First-principles data

Q: What does RPBE give for O diffusion along the Σ3 (111)[1-10] symmetric tilt grain boundary in fcc Cu (remark: the same calculation in r2SCAN missed its lab check)?
A: The energy of the segregated solute minus that at its most stable site in bulk Cu is -0.08 eV.